Computed values

| formula | space group | case | functional | remark | principal ⁵⁹Co hyperfine value (smallest in size) [MHz] | principal ⁵⁹Co hyperfine value (middle in size) [MHz] | principal ⁵⁹Co hyperfine value (largest in size) [MHz] | core-polarization part of the isotropic ⁵⁹Co hyperfine coupling [MHz] |
|---|---|---|---|---|---|---|---|---|
| rutile TiO2 | P42/mnm | Co on Ti's site, charge -2, spin 3/2, about D2h symmetry, nucleus: Co with 6 O at 2.05 to 2.08 Å, part of the defect and with the most spin | HSE06 hybrid DFT | transition-metal guests' couplings missed their lab check; the orbital term is left out, and may be large | -132 | -158 | -218 | -234 |